Computed values

When triclinic Bi4MgO8 (P-1) (+2% (001) biaxial strain) is calculated with evGW0@r2SCAN, the calculated lowest direct bandgap is 2.357 eV.